According to DFT-HSE06, beta-In2CdSe4 (I-4) has a calculated smallest direct band-gap energy E_g,dir of 1.85 eV. In experiments on it, the smallest direct gap is 1.49 eV (β, absorption edge).

According to HSEsol, NaAs (P212121) has a calculated smallest direct band-gap energy E_g,dir of 1.21 eV, a D_calc of 3.44 g/cm^3 and a signed distance to the hull of all other phases (positive above) of 5 meV atom⁻¹.

According to DFT-PBEsol, CrMn2NaO6 (C2/c) has a calculated smallest direct band-gap energy E_g,dir of 0.86 eV.

According to DFT-r2SCAN, CsLi5S3 (P4/nmm) has a calculated smallest direct band-gap energy E_g,dir of 3.06 eV.

At the DFT-r2SCAN level, Tl2TiO3 (Pnma) shows a calculated smallest direct band-gap energy E_g,dir of 2.38 eV.

At the r²SCAN+rVV10 level, PdI3Cl (Cc) shows a calculated smallest direct band-gap energy E_g,dir of 0.40 eV.

According to r²SCAN+rVV10, KOH·2H2O (P4/nmm) has a calculated smallest direct band-gap energy E_g,dir of 5.30 eV.

According to r²SCAN+U, FeCdCs2O4 (I-4) has a calculated smallest direct band-gap energy E_g,dir of 0.93 eV.

According to DFT-HSE06, Li5MnN4 (Pmmn) has a calculated smallest direct band-gap energy E_g,dir of 1.97 eV.

According to r²SCAN+U+rVV10, Mn2PbO4 (C2221) has a calculated smallest direct band-gap energy E_g,dir of 1.36 eV.

At the r²SCANh level, β-VTeO4 shows a calculated smallest direct band-gap energy E_g,dir of 3.00 eV and a D_calc of 4.98 g/cm^3.

According to HSEsol, KAg3S2 (P-3m1) has a calculated smallest direct band-gap energy E_g,dir of 2.89 eV and a D_calc of 4.32 g/cm^3.